Al(C$_{2}$H$_{5}$)Cl$_{2}$(a) → Al(C$_{2}$H$_{5}$)Cl(a) + Cl(a) on the Al-terminated (100) face of RuAl
functional: r2SCAN+rVV10//rev-vdW-DF2
remark: the same calculation in rev-vdW-DF2 missed its lab check
activation barrier from the adsorbed reactant: 0.65 eV
energy of the transition state relative to the gas-phase reactant: -1.73 eV

cubic AlPt in P2$_{1}$3, Al-site vacancy (VAl)
functional: RPBE + transition-state theory with r2SCAN vibrations
remark: the same calculation in r2SCAN missed its lab check on diffusion in compounds
log10 of the defect's own diffusion coefficient in cm²/s at 300 °C: -10.3

anatase (titania), interstitial B ($\mathrm{B_{i}}$), in the lowest form on its migration path
functional: HSE06
remark: not checked against measurements
lowest principal value of the elastic dipole (positive if it expands the crystal) (charge +3, Fermi level at the valence band top): 9.6 eV
middle principal value of the elastic dipole (positive if it expands the crystal) (charge +3, Fermi level at the valence band top): 11.3 eV
highest principal value of the elastic dipole (positive if it expands the crystal) (charge +3, Fermi level at the valence band top): 11.9 eV

gas-phase encounter complex of Si(OCH$_{3}$)$_{3}$(CH$_{2}$CH$_{2}$CH$_{3}$) and SiH$_{3}$OH leading to Si(OCH$_{3}$)$_{2}$(OSiH$_{3}$)(CH$_{2}$CH$_{2}$CH$_{3}$) and CH$_{3}$OH, singlet; second reactant: a molecular model of a lone silanol, in its smallest model; surface modeled: silica
functional: ωB97X-D3(BJ)
entropy at 298 K and 1 bar relative to the separated reactants: -164.4 J/(mol K)
total Hirshfeld charge on the first reactant's atoms: 0.13 e

Ge-O bond breaking by OH⁻(aq) in GeO$_{2}$ modeled as a GeCl$_{3}$-OGeH$_{3}$ cluster, 3 further explicit waters, etchant at 1 mol/L, associative path
functional: ωB97M-V/C-PCM//B3LYP-D4
remark: this method missed its lab check
Gibbs energy of the reactant complex relative to the separated reactants (25 °C): 45.1 kJ/mol
Gibbs energy of the first transition state relative to the separated reactants (Ge-O forms and H transfer, 25 °C): 40.6 kJ/mol
Gibbs energy of the first intermediate relative to the separated reactants (adduct, 25 °C): -77.6 kJ/mol
Gibbs energy of the second transition state relative to the separated reactants (Ge-O forms, 25 °C): -58.1 kJ/mol
Gibbs energy of the second intermediate relative to the separated reactants (adduct, 25 °C): -71.9 kJ/mol
Gibbs energy of the third transition state relative to the separated reactants (2 H transfers, 25 °C): -42.6 kJ/mol

gaseous AlCl2(NC4H8), name: dichloro(pyrrolidino)aluminium
functional: ωB97M-V//ωB97X-D3(BJ)
vertical ionization energy: 8.74 eV

Cu$_{2}$O(100) with 5.6 bridging OH/nm² (model of native copper oxide), reaction [C2H5O]* + HfCl4 → Cl* + [C2H5O]HfCl3 at a full inhibitor layer of ethanol (bound by EtOH + OH* → C2H5O* + H2O; 5.6 per nm²), 1.43 nm² cell
functional: optB88-vdW//r2SCAN+rVV10
remark: not checked against measurements; other bonds change too
reaction energy (from the separated reactants to the adsorbed products): -1.19 eV

bare Ru(0001), tris(dimethylamino)silane adsorbed, 1.01 nm² cell
functional: r2SCAN+rVV10
shortest distance from the molecule's N to the surface's Ru: 2.23 Å
elongation of the molecule's most stretched Si-N bond on adsorption: 5 %
net Bader charge of the adsorbed molecule: -0.01 e

ionizing electron–Ru(C$_{6}$H$_{6}$)$_{2}$ collision in the gas phase that yields the Ru(C$_{6}$H$_{6}$) cation, a neutral C$_{6}$H$_{6}$ fragment and 2 free electrons
functional: r2SCAN-D4//ωB97X-D3(BJ)
remark: not checked against measurements
thermochemical threshold energy at 0 K: 8.37 eV

amorphous phase of Zr$_{2}$Al$_{2}$O$_{7}$, reaction Zr-O + HF → Zr-F + H-O of one molecule with one Zr-O bond, at one 2.22 Å bond picked for a low product, with the attacked Zr bonded to 7 O, and the leaving O to 3 Zr at angles of 87° and 104° to the bond, in the product
functional: r2SCAN+rVV10
remark: a learned potential made the glass; other bonds change too; the molecule splits at another bond first
Bader charge of the attacked Zr: 2.70 e
Bader charge of the leaving O: -1.39 e
Bader charge of the molecule's F: -0.80 e
Bader charge of the transferred H: 0.65 e

V_O at the 180° domain wall parallel to (100) in the polar orthorhombic Pca2₁ phase of HfO$_{2}$, with the tetragonal pattern reversed and the polar layers in register, charge +2, defect at (0.25, 0.25, 0.25) of the non-polar parent's cell, 4-fold O site, one defect per 51 Å² of wall
functional: LDA on r2SCAN+rVV10 geometries
remark: not checked against measurements; uncorrected for its images' field, which can attract the wall
size of its energy difference between the two domains: 0.002 eV

antipolar orthorhombic (Pbca) Hf0.5Zr0.5O2 with La on 6.25% of the cation sites, Sc on 6.25% of the cation sites and compensating vacancies on 3.12% of the O sites, stress-free, one quasi-random Hf14Zr14La2Sc2O62 cell
functional: HSE06 on r2SCAN+rVV10 geometries
remark: not checked against measurements; the polar phase is strongly distorted
highest filled level relative to the polar Pca21 phase's (aligned at the anions): 0.02 eV
lowest empty level relative to the polar Pca21 phase's (aligned at the anions): -0.20 eV

gaseous FeBr2(CO)2⁻, quartet, anion of: dibromodicarbonyliron
functional: ωB97X-D3(BJ)
Hirshfeld charge on the Fe atom: 0.03 e
Hirshfeld charge on each Br atom: -0.44 e
Hirshfeld charge on each carbonyl ligand: -0.07 e
Hirshfeld spin population on the Fe atom: 2.98
Hirshfeld spin population on each Br atom: 0.10
Hirshfeld spin population on each carbonyl ligand: -0.09

gaseous WBr5, 10 Pa in 100 Pa of N2
functional: ωB97M(2)//PBE0-D3(BJ)
remark: not checked against measurements; spin-orbit coupling is treated only roughly; a ground state's spin is unsure
log10 of the equilibrium fraction of formula units that are monomers (100 °C): 0.0
log10 of the equilibrium fraction of formula units that are monomers (200 °C): 0.0
log10 of the equilibrium fraction of formula units that are monomers (300 °C): 0.0
log10 of the equilibrium fraction of formula units that are monomers (400 °C): 0.0

non-crystalline In–Ga–Zn oxide with [In]:[Ga]:[Zn] = 4:1:1, O atom (bonded to 2 In, 1 Ga and 1 Zn; 3.87 Å from the defect) at interstitial H (charge -1; as H on metal; nearest metals In at 1.7 Å, In at 2.1 Å, In at 3.1 Å, Ga at 3.2 Å and Ga at 3.4 Å)
functional: HSE06 on r2SCAN geometries
remark: such values missed their lab check; a learned potential made the glass; usually not the lowest form at this charge
quadrupole coupling C_Q of ¹⁷O: 2.47 MHz

CuAl2 in I4/mcm, free-standing 0.57 nm thick (110) film, 5 atomic layers, both faces Al-terminated and cut 1.35 Å above the next Al layer, with 4.9 H atoms/nm² adsorbed in an ordered layer on the top face
functional: r2SCAN
density of states at the Fermi level (per atom of the conductor): 0.468 states/(eV atom)

gas-phase electron-impact dissociative ionization e + CrO$_{3}$ → CrO$_{2}$⁺ + O + 2e
functional: PBE0-D3(BJ)//ωB97X-D3(BJ)
remark: not checked against measurements
thermochemical threshold energy at 0 K: 13.86 eV

SiC (4H polytype, (0001) surface, one OH bound to each top Si), reaction O-H* + Ru(tmm)(CO)3 → O-Ru(CO)3(tmm·H)* (Ru(tmm)(CO)3 = tricarbonyl(trimethylenemethane)ruthenium), 0.98 nm² cell
functional: optB88-vdW//r2SCAN+rVV10
remark: r2SCAN+rVV10 missed its lab check on barriers; on the hexagonally stacked one of this polytype's two terraces
activation barrier (from the adsorbed state): 1.88 eV
transition-state energy (relative to the separated reactants): 1.29 eV

adsorbed CH$_{2}$CNCH$_{2}$ on Al/Rh-terminated RhAl(110)
functional: rev-vdW-DF2
longest C-N bond length within the adsorbate: 1.47 Å

Si$_{0.5}$Ge$_{0.5}$(100) 2×1 with a single H bonded to each dimer atom, etch step (*Ge)2(*SiH)GeH + H2O(g) → (*Ge)(*SiH)GeH(OH) + *GeH (H2O breaking the Ge-Ge back bond), 1.22 nm² cell
functional: r2SCAN+rVV10
remark: not checked against measurements; one random arrangement of the alloy
adsorption energy before reaction (negative if bound): -0.25 eV
reaction energy (from the separated reactants to the product): 0.69 eV

bare (0001) surface of α-Al$_{2}$O$_{3}$, ordered monolayer of the sulfonic acid C6H6O3S (R-SO3H → RSO3* + H*, R = phenyl, H* on a surface anion)
functional: rev-vdW-DF2
remark: not checked against measurements; a small difference, which magnifies errors; at one density or more, includes a rearrangement of the surface
reaction energy per added molecule (on going from 3.41 to 5.11 per nm², negative if favourable): -2.0 eV

the reaction Al(CH3)Cl* → AlCl* + CH3* on Al/Ir-terminated IrAl(110)
functional: r2SCAN+rVV10//rev-vdW-DF2
remark: this method puts whole depositions too far uphill
reaction energy (each species adsorbed separately): -0.19 eV

Cu (111), bare, reaction MoCp2H2 → C10H11Mo* + H* (by C-H scission; MoCp2H2 = bis(cyclopentadienyl)dihydridomolybdenum), 0.88 nm² cell, gas at 10 Pa
functional: transition-state theory on optB88-vdW//r2SCAN+rVV10
remark: r2SCAN+rVV10 missed its lab check on sticking probabilities; assumes that the H is carried off; with estimated vibrations
log10 of the net rate per site in s⁻¹, ignoring competing reactions (150 °C): 2.8
log10 of the net rate per site in s⁻¹, ignoring competing reactions (250 °C): 3.0
log10 of the net rate per site in s⁻¹, ignoring competing reactions (350 °C): 2.5
log10 of the net rate per site in s⁻¹, ignoring competing reactions (450 °C): 2.1

3-atom Pt cluster on the bare AlN(10$\bar{1}$0) surface, lowest flat-lying form
functional: r2SCAN+rVV10
shortest Pt-Pt distance within the cluster: 2.59 Å
shortest distance to a surface N atom: 2.05 Å
net Bader charge on the cluster: -1.15 e
net Hirshfeld spin moment on the cluster: 1.5 μB
adhesion energy against the free cluster frozen in this shape (positive if bound): 8.72 eV